| Formula | Space group | Theory | Formation energy [eV/atom] |
|---|---|---|---|
| Fe20Dy3As6 | Fm-3m, no. 225 | DFT-PBE | -0.04 |